First-principles data

formula	space group	case	theory	result
MgYCu2Ga2	P-3m1	-	PBEsol	softest optical mode frequency at q = 0 (negative if unstable) 87.98 1/cm; phonon-limited in-plane resistivity ρab at 300 K 16.85 μΩ·cm; phonon contribution to the c-axis resistivity at 300 K 26.13 μΩ·cm; e-ph coupling constant 0.513; mean free path of electrons at 300 K 5.985 nm
orthorhombic AgHS	Aem2, orthorhombic	+0.75% biaxial strain in the (100) plane	PET-OMat-S+D3(BJ) (machine-learned potential)	softest optical mode frequency at q = 0 (negative if unstable) 40.88 1/cm
orthorhombic strontium trisulfide	Aea2, orthorhombic	-	PBEsol+D3	softest optical mode frequency at q = 0 (negative if unstable) 47.97 1/cm
rhombohedral Ca2AgPt3	R-3m, rhombohedral	-	PBEsol	softest optical mode frequency at q = 0 (negative if unstable) 61.86 1/cm
orthorhombic LaAlTa2O8	Imm2, orthorhombic	-	PBEsol	softest optical mode frequency at q = 0 (negative if unstable) 36.26 1/cm; average ε∞ 4.808; n_avg (long-wavelength limit, mean over directions) 2.193
monoclinic bismuth sulfobromide	P21/m, monoclinic	+1.6% biaxial strain in the (100) plane	r2SCAN+D3(BJ)	softest optical mode frequency at q = 0 (negative if unstable) 37.81 1/cm
tetragonal Y3PdMg2	P4/mmm, tetragonal	-	PET-OMat-S (machine-learned potential)	softest optical mode frequency at q = 0 (negative if unstable) 64.27 1/cm
tetragonal BaPdAlSi2	I-4m2, tetragonal	-	PBEsol	softest optical mode frequency at q = 0 (negative if unstable) 69.77 1/cm; phonon-limited in-plane resistivity ρab at 300 K 21.25 μΩ·cm; phonon contribution to the c-axis resistivity at 300 K 39.80 μΩ·cm; e-ph coupling constant 0.348; mean free path of electrons at 300 K 8.851 nm
SrLa2Au	P4mm	-	PET-OMat-S (machine-learned potential)	softest optical mode frequency at q = 0 (negative if unstable) 51.76 1/cm
orthorhombic lithium hydrogen selenide	Ama2, orthorhombic	-	PBEsol	softest optical mode frequency at q = 0 (negative if unstable) 73.36 1/cm; average ε∞ 3.696; n_avg (long-wavelength limit, mean over directions) 1.922
rhombohedral Sc2SiSe	R-3m, rhombohedral	-	HSE06	softest optical mode frequency at q = 0 (negative if unstable) 160.8 1/cm
hexagonal Ti6SeO5	P-62m, hexagonal	+2% biaxial strain in the (10-10) plane, other dimensions held	GFN1-xTB (tight binding)	softest optical mode frequency at q = 0 (negative if unstable) -146.9 1/cm
orthorhombic nickel monoboride	Cmcm, orthorhombic	+1.5% shear strain between [010] and [100]	PBEsol	softest optical mode frequency at q = 0 (negative if unstable) 207.7 1/cm
orthorhombic Mg2Zn2S3Te	Amm2, orthorhombic	-3.6% uniaxial strain along [010], other dimensions held	PBEsol	softest optical mode frequency at q = 0 (negative if unstable) 38.86 1/cm
hexagonal HfRhPt	P63/mmc, hexagonal	-	PBEsol	softest optical mode frequency at q = 0 (negative if unstable) 42.68 1/cm; phonon-limited in-plane resistivity ρab at 300 K 48.26 μΩ·cm; phonon contribution to the c-axis resistivity at 300 K 38.89 μΩ·cm; e-ph coupling constant 0.518; mean free path of electrons at 300 K 4.163 nm
orthorhombic MgZn3O4	Cmmm, orthorhombic	-	PBEsol	softest optical mode frequency at q = 0 (negative if unstable) 134.0 1/cm; Tr(κL)/3 at 300 K 8.978 W/m-K; average κL at 300 K (isotopically pure) 9.073 W/m-K